Computed values

Sr4ZnCdO6 (space group C2/m, no. 12) (P = 2 GPa) was studied in HSE06 hybrid DFT, where its calculated energy gap equals 2.18 eV. Experiment gives Lu (P63/mmc) a band gap of 0 eV (a metal, no gap). hexagonal close-packed lutecium was studied in HSE06 hybrid DFT, where its calculated energy gap equals 0.00 eV. In the lab, unstrained ZrSe3 (ZrSe3 type, P21/m) shows an optical gap of 1.25 eV. Within HSE06+D3(BJ), zirconium triselenide (space group P21/m, no. 11) (ε_biax = +2% in the (001) plane) is found to have a calculated energy gap of 1.26 eV. C5H9NO6S (space group P-1) (-1.5% uniaxial strain along [001]) was studied in DD-r2SCANH, where its calculated energy gap equals 6.75 eV. Within DFT (PBEsol), V8Ge (space group I4/mmm, no. 139) (fixed Mn8Ge cell) is found to have a calculated energy gap of 0.00 eV. Mo2STe3 (space group P3m1) (P3m1 order with 22% unlike pairs) was studied in DFT-LDA, where its calculated energy gap equals 0.22 eV. Co3AgAl4 (space group P4/mmm, no. 123) (P = 6 GPa) was studied in HSE12s, where its calculated energy gap equals 0.00 eV. As measured, Ar (fcc, Fm-3m) at ambient pressure has a band gap of 14.2 eV. Within DSH, fcc argon (P = 4.5 GPa) is found to have a calculated energy gap of 14.31 eV. Measurements on unstrained AuCu3 (Pm-3m) find a band gap of 0 eV (a metal, no gap). L12 AuCu3 (sheared by +2.4% between the [001] and [110] axes) was studied in vdW-DF3-opt2, where its calculated energy gap equals 0.00 eV. Co2Ir2NiAg (space group Amm2) (spins 120° spiral) was studied in DFT-LDA, where its calculated energy gap equals 0.00 eV. VMo3Se6Te2 (space group P3m1, no. 156) was studied in HSE06+D3(BJ) (remark: doubtful), where its calculated energy gap equals 0.38 eV. MgPb4Se5 (space group R-3m) was studied in HSE06 hybrid DFT, where its calculated energy gap equals 0.71 eV. V2ZrCo3 (space group P4/mmm, no. 123) was studied in HSEsol, where its calculated energy gap equals 0.00 eV. HfSnPtS6 (space group P-31c, no. 163) was studied in sX-LDA, where its calculated energy gap equals 1.72 eV. Ba2HfNbO6 (space group Fm-3m) was studied in HSE12, where its calculated energy gap equals 0.00 eV. LiAgIn2Se4 (space group I-4, no. 82) (ε_biax = +2% in the (100) plane) was studied in TASK, where its calculated energy gap equals 1.91 eV.